When the (001) surface of CaPt2Be2 [I4/mmm] is calculated with r2SCAN, the vacuum work function is 2.6 eV.

We ran r2SCAN on Mg2BiN(0001) surface [P6_3/mmc] and found that its vacuum work function is 4.3 eV.

When Bi3Os3O11(111) surface [Pn-3] is calculated with r2SCAN, the vacuum work function is 4.6 eV.

When the (111) surface of Ag3In8Ga [Pm-3m] is calculated with r2SCAN, the vacuum work function is 4.1 eV.